DFT results

| compound | case | method | remark | result |
|---|---|---|---|---|
| hydroxylated m-HfO2(-111) (2.3 terminal OH nm⁻², 2.3 bridging OH nm⁻²) | reaction O-H* + NbF5 → O-NbF4* + HF (first ligand exchange), lateral cell size 1.31 nm² | RPBE//r2SCAN+rVV10 | not checked against measurements | reaction energy (from the separated reactants to the separated products) -0.76 eV; reaction energy (from the separated reactants to the adsorbed products, before desorption) -0.58 eV; desorption energy of the gaseous product -0.17 eV |
| reaction CuI* + H* → Cu* + HI* on Al/Cu-terminated θ-CuAl2(101) | - | rev-vdW-DF2 | this method puts whole depositions too far uphill | reaction energy (each species adsorbed separately) 1.58 eV |
| W(110) clean surface | reaction F* + H* → HF (ligand's removal by adsorbed hydrogen; following HF → F* + H*), lateral cell area of 1.13 nm² | r2SCAN+rVV10 | not checked against measurements | reaction energy (to the separated products) 2.19 eV; reaction energy (to the adsorbed products, before desorption) 1.77 eV; desorption energy of the gaseous product 0.41 eV |
| cleavage of NH3* into NH2* and H* on the (10-15) face of ruthenium predosed with 1.2 chd per square nanometre | 1.69 nm² cell, chd: 1,3-cyclohexadiene | RPBE//rev-vdW-DF2 | not checked against measurements | reaction energy (each species adsorbed separately) -0.51 eV |
| SiH2Cl2* → SiH2Cl* + Cl* over Si-terminated TaSi2(10-12) in the presence of 3.9 N(CH3)2 per nm² | lateral cell area: 1.53 nm² | r2SCAN+rVV10//rev-vdW-DF2 | not checked against measurements; an adsorbed state may be short-lived; it may split as it lands; the layer rearranges into a higher form than its reference, and a lower one may exist | reaction energy (each species adsorbed separately) -0.51 eV |
| reaction Hf(N(CH3)2)3Cp(NH)* → Hf(N(CH3)2)2Cp(NH)* + N(CH3)2* on Hf/N-terminated HfN(100) | - | optB88-vdW//rev-vdW-DF2 | this method puts whole depositions too far uphill | reaction energy (each species adsorbed separately) -0.35 eV |
| the reaction AlH(EtCp)* → Al(EtCp)* + H* on Al/Ru-terminated RuAl(110) | - | rev-vdW-DF2 | this method puts whole depositions too far uphill; an adsorbate's ring lies on the surface, and has nearly left its metal | reaction energy (each species adsorbed separately) -0.02 eV |
| the reaction CHCHCH* + O* → CHCHC* + OH* on Rh(100) | - | rev-vdW-DF2 | not checked against measurements | reaction energy (each species adsorbed separately) 0.24 eV |
| amorphous organosilicate dielectric (SiCOH) containing one -CH3 group per silicon atom (simulated as Si22C22O33H66) | reaction Si-CH3 + CH3OH → Si-OCH3 + CH4 of one molecule with one Si-CH3 bond, one representative site, d(Si–C) = 1.86 Å, attacked Si bound to 2 O + 2 C, leaving C to 3 H + 1 Si, ∠Si–C–X = 110°, 111°, 112° | r2SCAN on r2SCAN+rVV10 geometries | the same calculation in r2SCAN+rVV10 missed its lab check on reaction energies; the glass is a bond-switching model | reaction energy (from the free gas and the empty glass, with the by-product removed to the gas, negative if favourable) -1.25 eV |
| otherwise uncovered AlAs(110) | reaction Cl* + H* → HCl(g) (recombinative desorption) at two bonded surface atoms (Al-Cl and As-H), lateral cell size 1.36 nm² | r2SCAN+rVV10 | not checked against measurements | reaction energy (to the separated products) 1.82 eV; reaction energy (to the adsorbed products, before desorption) 1.39 eV; desorption energy of the gaseous product 0.44 eV |
| (110)-oriented silicon in which every top surface atom carries one H atom | etch step (*Si)(*SiH)SiI2 → the surface without it + SiI2(g) (SiI2 leaving; once the site has reacted with 1 HI), 1.25 nm² slab model | rev-vdW-DF2//r2SCAN+rVV10 | not checked against measurements | reaction energy (to the adsorbed products, before desorption) 0.19 eV |
| SiH2OCH(CH3)2* dissociation to SiHOCH(CH3)2* + H* on the Ti5Si3(0001) surface exposing both Si and Ti | - | RPBE//rev-vdW-DF2 | not checked against measurements; the program warned about an electronic state | reaction energy (each species adsorbed separately) -0.67 eV |
| reaction Al(CH3CH(CH2)CH3)2(dmap)* → Al(CH3CH(CH2)CH3)2* + dmap* on Al/Cu-terminated η2-CuAl(001) (axes b < c < a) | dmap: 1-dimethylamino-2-propoxide | RPBE//rev-vdW-DF2 | this method puts whole depositions too far uphill | reaction energy (each species adsorbed separately) 0.22 eV |
| (101) surface of α-cristobalite SiO2 with 4.9 Q³ silanols per nm² | reaction La-O-H* + SiH(NMe2)3 → La-O-SiH(NMe2)2* + HNMe2 (next cycle's ligand exchange; following O-H* + LaCp3 → O-La(C5H5)2* + CpH and then O-La(C5H5)2* + H2O → O-La(C5H5)(OH)* + CpH and then O-La(C5H5)(OH)* + H2O → O-La(OH)2* + CpH; the grafted La is bonded to two O and two OH of the surface), lateral cell size 1.63 nm² | HSE06-D3(BJ)//r2SCAN+rVV10 | not checked against measurements; the by-product is still bonded; the reference surface relaxed to a lower form; the starting fragment isn't quite the equation's | reaction energy (from the separated reactants to the adsorbed products, before desorption) -1.54 eV; desorption energy of the gaseous product 0.58 eV |
| amorphous GeS2 | reaction S-S + HCl → S-Cl + H-S of one molecule with one S-S bond, at one 2.06 Å bond picked for a low transition state, with the attacked S bonded to 1 S and 1 Ge, and the leaving S to 2 S at an angle of 107° to the bond | PBE0-D3(BJ) on r2SCAN+rVV10 geometries | the same calculation in r2SCAN+rVV10 missed its lab check on reaction energies; a learned potential made the glass | reaction energy (from the free gas and the empty glass, negative if favourable) 0.92 eV |
| reaction Ta(NH3)Cp2* → TaCp2* + NH3* on N-terminated ε-TaN(10-11) | - | RPBE//rev-vdW-DF2 | this method puts whole depositions too far uphill | reaction energy (each species adsorbed separately) -1.83 eV |
| reaction Zr(MeCp)* → Zr* + (MeCp)* on Al-terminated D023-ZrAl3(110) | - | optB88-vdW//rev-vdW-DF2 | this method puts whole depositions too far uphill | reaction energy (each species adsorbed separately) 1.94 eV |
| In0.5Ga0.5P(001)-(2×2), H-covered | reaction SiH4(g) + H* → SiH3* + H2(g) (exchange with a surface group; the molecule's H atom bonds to the surface group's H atom, and the rest of the molecule stays on the surface) at a surface P atom, one hydrogen bonded to each dimer, in-plane cell area 1.28 nm² | rev-vdW-DF2//r2SCAN+rVV10 | not checked against measurements; one random arrangement of the alloy | reaction energy (from the separated reactants to the separated products) -0.20 eV; reaction energy (from the separated reactants to the separated products, at the best site found) -0.35 eV; reaction energy (from the separated reactants to the adsorbed products, before desorption) -0.24 eV; desorption energy of the gaseous product 0.04 eV |
| SiH4* dissociation to SiH3* + H* on the Co/Si termination of CoSi(100), EtCp-precovered at 1.9 nm⁻² | lateral cell area: 1.56 nm² | RPBE//rev-vdW-DF2 | not checked against measurements; it may split as it lands | reaction energy (each species adsorbed separately) -0.16 eV |
| reaction Zr(CH3O)(MeCp)2(CH3)* → Zr(MeCp)2(CH3)* + CH3O* on Si-terminated ZrSi2(021) (axes c < a < b) | - | optB88-vdW//rev-vdW-DF2 | this method puts whole depositions too far uphill | reaction energy (each species adsorbed separately) -0.47 eV |
| Ta2O5 in non-crystalline form | reaction Ta-O + CH3OH → Ta-OCH3 + H-O of one molecule with one Ta-O bond, single typical site: bond length 1.84 Å, Ta under attack with 6 O neighbors, departing O with 2 Ta neighbors and a bond angle of 145° | r2SCAN+rVV10 | this method missed its lab check on reaction energies; a learned potential made the glass; other bonds change too; the search is unsure in glasses with a metal; the attacked bond doesn't fully break; includes a lasting rearrangement of the glass | reaction energy (from the free gas and the empty glass, negative if favourable) 0.80 eV |
| surface reaction SiHCl3* → SiHCl2* + Cl* over Si-terminated Mo3Si(110) with a preadsorbed Cl density of 8.9 per nm² | lateral cell area: 1.35 nm² | RPBE//rev-vdW-DF2 | not checked against measurements; the layer rearranges into a higher form than its reference, and a lower one may exist | reaction energy (each species adsorbed separately) 3.94 eV |
| H-covered Ge(110) | reaction Cl(g) + H* → HCl(g) (abstraction by a radical) at a surface Ge atom, 1.36 nm² cell | r2SCAN+rVV10 | not checked against measurements | reaction energy (from the separated reactants to the separated products) -1.43 eV; reaction energy (from the separated reactants to the adsorbed products, before desorption) -1.65 eV; desorption energy of the gaseous product 0.22 eV |
| SiClN(CH3)2* → N(CH3)2* + SiCl* on Si-terminated Mo5Si3(110) | - | RPBE//rev-vdW-DF2 | not checked against measurements | reaction energy (each species adsorbed separately) -0.15 eV |